Simulation summary

We ran r2SCAN with spin–orbit coupling on electrons in SrNb4O11 [P6322] and found that its (PF/τ)_max (300 K) is 15 ×10¹⁰ W/(m K² s), its (PF/τ)_max (600 K) is 24 ×10¹⁰ W/(m K² s) and its (PF/τ)_max (900 K) is 27 ×10¹⁰ W/(m K² s).
We ran HSE06 with spin–orbit coupling on holes in CaBiO3 [R3] and found that its (PF/τ)_max (300 K) is 14 ×10¹⁰ W/(m K² s), its (PF/τ)_max (600 K) is 22 ×10¹⁰ W/(m K² s) and its (PF/τ)_max (900 K) is 23 ×10¹⁰ W/(m K² s).
We ran r2SCAN with spin–orbit coupling on holes in half-Heusler LiInSn [F-43m] (remark: The undoped crystal's own electrons and holes change the coefficient by 10 μV/K or more up to 10²⁰ per cm³ at 300 K, up to 10²⁰ at 600 K and up to 10²⁰ at 900 K, and the second set's often at heavier doping and lower temperature too. Those values, of which some even have their sign reversed, hang on the overlap, and on giving electrons and holes the same relaxation time. r2SCAN can close a real gap. HSE06 gives these bands no gap) and found that its (PF/τ)_max (300 K) is 5.3 ×10¹⁰ W/(m K² s), its (PF/τ)_max (600 K) is 18 ×10¹⁰ W/(m K² s) and its (PF/τ)_max (900 K) is 37 ×10¹⁰ W/(m K² s).
When holes in Rb2O2 [Immm] is calculated with HSE06 with spin–orbit coupling, the (PF/τ)_max (300 K) is 6.6 ×10¹⁰ W/(m K² s), the (PF/τ)_max (600 K) is 16 ×10¹⁰ W/(m K² s) and the (PF/τ)_max (900 K) is 22 ×10¹⁰ W/(m K² s).
When holes in thallium(I) orthovanadate [Imm2] is calculated with HSE06 with spin–orbit coupling, the (PF/τ)_max (300 K) is 12 ×10¹⁰ W/(m K² s), the (PF/τ)_max (600 K) is 34 ×10¹⁰ W/(m K² s) and the (PF/τ)_max (900 K) is 48 ×10¹⁰ W/(m K² s).
When electrons in Ba3SnP3 [P21/c] is calculated with HSE06 with spin–orbit coupling, the (PF/τ)_max (300 K) is 6.7 ×10¹⁰ W/(m K² s), the (PF/τ)_max (600 K) is 14 ×10¹⁰ W/(m K² s) and the (PF/τ)_max (900 K) is 18 ×10¹⁰ W/(m K² s).
We ran r2SCAN with spin–orbit coupling on electrons in CaZr4O9 [C2/m] and found that its (PF/τ)_max (300 K) is 4.5 ×10¹⁰ W/(m K² s), its (PF/τ)_max (600 K) is 9.2 ×10¹⁰ W/(m K² s) and its (PF/τ)_max (900 K) is 13 ×10¹⁰ W/(m K² s).
When electrons in dehydroxylated pyrophyllite (Al2Si4O11) is calculated with r2SCAN with spin–orbit coupling, the (PF/τ)_max (300 K) is 3.0 ×10¹⁰ W/(m K² s), the (PF/τ)_max (600 K) is 8.3 ×10¹⁰ W/(m K² s) and the (PF/τ)_max (900 K) is 15 ×10¹⁰ W/(m K² s).
We ran HSE06 with spin–orbit coupling on electrons in yttrium orthotantalate [P21/c] and found that its (PF/τ)_max (300 K) is 20 ×10¹⁰ W/(m K² s), its (PF/τ)_max (600 K) is 38 ×10¹⁰ W/(m K² s) and its (PF/τ)_max (900 K) is 51 ×10¹⁰ W/(m K² s).
We ran r2SCAN with spin–orbit coupling on electrons in LuBiO2 [R-3m] (remark: The undoped crystal's own electrons and holes change the coefficient by 10 μV/K or more up to 10²¹ per cm³ at 300 K, up to 10²¹ at 600 K and up to 10²¹ at 900 K, and the second set's often at heavier doping and lower temperature too. Those values, of which some even have their sign reversed, hang on the overlap, and on giving electrons and holes the same relaxation time. r2SCAN can close a real gap. HSE06 gives these bands no gap) and found that its (PF/τ)_max (300 K) is 0.53 ×10¹⁰ W/(m K² s), its (PF/τ)_max (600 K) is 0.13 ×10¹⁰ W/(m K² s) and its (PF/τ)_max (900 K) is 0.25 ×10¹⁰ W/(m K² s).
When electrons in MgTiN2 [R-3m] is calculated with HSE06 with spin–orbit coupling, the (PF/τ)_max (300 K) is 12 ×10¹⁰ W/(m K² s), the (PF/τ)_max (600 K) is 33 ×10¹⁰ W/(m K² s) and the (PF/τ)_max (900 K) is 59 ×10¹⁰ W/(m K² s).
We ran r2SCAN with spin–orbit coupling on electrons in ordered Hf0.5Zr0.5O2 [Cmmm] and found that its (PF/τ)_max (300 K) is 16 ×10¹⁰ W/(m K² s), its (PF/τ)_max (600 K) is 46 ×10¹⁰ W/(m K² s) and its (PF/τ)_max (900 K) is 81 ×10¹⁰ W/(m K² s).
We ran HSE06 with spin–orbit coupling on electrons in CaMg5Se6 [C2/m] and found that its max. power factor/τ (Seebeck magnitude ≥ 100 μV/K, T = 300 K) is 6.3 ×10¹⁰ W/(m K² s).
We ran r2SCAN with spin–orbit coupling on holes in Cu2CdGeTeSe3 [Cm] (remark: The undoped crystal's own electrons and holes change the coefficient by 10 μV/K or more up to 10¹⁸ per cm³ at 300 K, up to 10¹⁹ at 600 K and up to 10²⁰ at 900 K, and the second set's often at heavier doping and lower temperature too. Those values, of which some even have their sign reversed, hang on the gap, and on giving electrons and holes the same relaxation time. r2SCAN usually makes a gap too narrow. HSE06 gives these bands a gap of 0.72 eV) and found that its (PF/τ)_max (300 K) is 10 ×10¹⁰ W/(m K² s), its (PF/τ)_max (600 K) is 35 ×10¹⁰ W/(m K² s) and its (PF/τ)_max (900 K) is 58 ×10¹⁰ W/(m K² s).
We ran HSE06 with spin–orbit coupling on holes in TeSe [P1] and found that its (PF/τ)_max (300 K) is 26 ×10¹⁰ W/(m K² s), its (PF/τ)_max (600 K) is 68 ×10¹⁰ W/(m K² s) and its (PF/τ)_max (900 K) is 100 ×10¹⁰ W/(m K² s).
We ran HSE06 with spin–orbit coupling on electrons in SrGaAlSe4 [P4/nbm] and found that its max. power factor/τ (Seebeck magnitude ≥ 100 μV/K, T = 300 K) is 2.6 ×10¹⁰ W/(m K² s), its max. power factor/τ (Seebeck magnitude ≥ 100 μV/K, T = 600 K) is 8.9 ×10¹⁰ W/(m K² s) and its max. power factor/τ (Seebeck magnitude ≥ 100 μV/K, T = 900 K) is 24 ×10¹⁰ W/(m K² s).
When electrons in ordered Hg0.5Cd0.5S [P3m1] is calculated with r2SCAN with spin–orbit coupling (remark: The undoped crystal's own electrons and holes change the coefficient by 10 μV/K or more up to 10¹⁸ per cm³ at 900 K, and the second set's often at heavier doping and lower temperature too. Those values hang on the gap, and on giving electrons and holes the same relaxation time. r2SCAN usually makes a gap too narrow. HSE06 gives these bands a gap of 1.17 eV), the (PF/τ)_max (300 K) is 1.1 ×10¹⁰ W/(m K² s), the (PF/τ)_max (600 K) is 3.0 ×10¹⁰ W/(m K² s) and the (PF/τ)_max (900 K) is 5.6 ×10¹⁰ W/(m K² s).
When holes in ordered Hg0.5Cd0.5Te [R3m] is calculated with r2SCAN with spin–orbit coupling (remark: The undoped crystal's own electrons and holes change the coefficient by 10 μV/K or more up to 10¹⁹ per cm³ at 300 K, up to 10¹⁹ at 600 K and up to 10²⁰ at 900 K, and the second set's often at heavier doping and lower temperature too. Those values, of which some even have their sign reversed, hang on the gap, and on giving electrons and holes the same relaxation time. r2SCAN can close a real gap. HSE06 gives these bands a gap of 0.32 eV), the (PF/τ)_max (300 K) is 4.6 ×10¹⁰ W/(m K² s), the (PF/τ)_max (600 K) is 14 ×10¹⁰ W/(m K² s) and the (PF/τ)_max (900 K) is 26 ×10¹⁰ W/(m K² s).
We ran HSE06 with spin–orbit coupling on electrons in ordered In0.25Ga0.75N [P3m1] and found that its (PF/τ)_max (300 K) is 1.7 ×10¹⁰ W/(m K² s), its (PF/τ)_max (600 K) is 4.5 ×10¹⁰ W/(m K² s) and its (PF/τ)_max (900 K) is 8.1 ×10¹⁰ W/(m K² s).
We ran r2SCAN with spin–orbit coupling on electrons in digallium pentatelluride [Cmc21] (remark: The undoped crystal's own electrons and holes change the coefficient by 10 μV/K or more up to 10¹⁹ per cm³ at 900 K, and the second set's often at heavier doping and lower temperature too. Those values hang on the gap, and on giving electrons and holes the same relaxation time. r2SCAN usually makes a gap too narrow. HSE06 gives these bands a gap of 1.12 eV) and found that its (PF/τ)_max (300 K) is 15 ×10¹⁰ W/(m K² s), its (PF/τ)_max (600 K) is 26 ×10¹⁰ W/(m K² s) and its (PF/τ)_max (900 K) is 32 ×10¹⁰ W/(m K² s).
We ran HSE06 with spin–orbit coupling on holes in ZnSn2F6 [P21/c] and found that its (PF/τ)_max (300 K) is 17 ×10¹⁰ W/(m K² s), its (PF/τ)_max (600 K) is 26 ×10¹⁰ W/(m K² s) and its (PF/τ)_max (900 K) is 27 ×10¹⁰ W/(m K² s).
When holes in Sb2Se2S [R3m] is calculated with r2SCAN with spin–orbit coupling (remark: The undoped crystal's own electrons and holes change the coefficient by 10 μV/K or more up to 10¹⁸ per cm³ at 600 K and up to 10¹⁹ at 900 K, and the second set's often at heavier doping and lower temperature too. Those values hang on the gap, and on giving electrons and holes the same relaxation time. r2SCAN usually makes a gap too narrow. HSE06 gives these bands a gap of 0.55 eV), the (PF/τ)_max (300 K) is 26 ×10¹⁰ W/(m K² s), the (PF/τ)_max (600 K) is 61 ×10¹⁰ W/(m K² s) and the (PF/τ)_max (900 K) is 89 ×10¹⁰ W/(m K² s).
We ran r2SCAN with spin–orbit coupling on electrons in GeTeSe [Immm] (remark: The undoped crystal's own electrons and holes change the coefficient by 10 μV/K or more up to 10²¹ per cm³ at 300 K, up to 10²¹ at 600 K and up to 10²¹ at 900 K, and the second set's often at heavier doping and lower temperature too. Those values, of which some even have their sign reversed, hang on the overlap, and on giving electrons and holes the same relaxation time. r2SCAN can close a real gap) and found that its (PF/τ)_max (300 K) is 1.1 ×10¹⁰ W/(m K² s), its (PF/τ)_max (600 K) is 4.3 ×10¹⁰ W/(m K² s) and its (PF/τ)_max (900 K) is 8.0 ×10¹⁰ W/(m K² s).
We ran HSE06 with spin–orbit coupling on holes in BeAl2SiN4 [I-42m] and found that its (PF/τ)_max (300 K) is 49 ×10¹⁰ W/(m K² s), its (PF/τ)_max (600 K) is 100 ×10¹⁰ W/(m K² s) and its (PF/τ)_max (900 K) is 130 ×10¹⁰ W/(m K² s).